Simulation summary

NH4Mg3AlSi3O10(OH)2 [P21], ion: Mn2+ by r²SCAN+U, scaled to measurement → energy of Mn²⁺'s emission from r2SCAN+U 1.63 eV
MgNiSi [#129], (001) surface, sites: 2 by the study of adsorption in the RPA (on RPBE's orbitals and structures) → energy of CO on one atom less that at its best other site, in the RPA 0.32 eV
monazite-type bismuth(III) phosphate by r²SCAN → energy of formation -2.09 eV per atom [lab value: formation enthalpy = -1173 kJ/mol (monoclinic)]
Ag$_2$AlBSe$_4$ [#82], H interstitial defect by r²SCAN, against HSE06's band edges → defect's donor level, below the conduction-band bottom 1.44 eV, defect's deepest level, from the nearer band edge 0.93 eV, defect's acceptor level, above the valence-band top 0.93 eV, formation energy of interstitial H⁺ at the valence-band top 0.74 eV